Calculated properties

* triclinic MnScAlS₂Se₂ (P1): TPSS (remark: doubtful: it includes the strain energy of another functional's geometry) ΔE_mix vs. P1 MnSc₂S₂Se₂ and P1 MnAl₂S₂Se₂ 3.581 meV per atom